{"compound": "copper molybdate-III", "system": "-3% equibiaxial strain in (010)", "method": "r²SCAN", "remark": "not the ground state", "strain perpendicular to the (010) plane [%]": 2.727}
{"compound": "LiGaSSe", "space_group": "I2₁2₁2₁, No. 24", "system": "-2% equibiaxial strain in (010)", "method": "HSE06", "strain perpendicular to the (010) plane [%]": 1.918}
{"compound": "Mg₄YSc₃Ir₂", "space_group": "Amm2, No. 38", "system": "-0.75% equibiaxial strain in (010)", "method": "r²SCAN", "strain perpendicular to the (010) plane [%]": 0.873}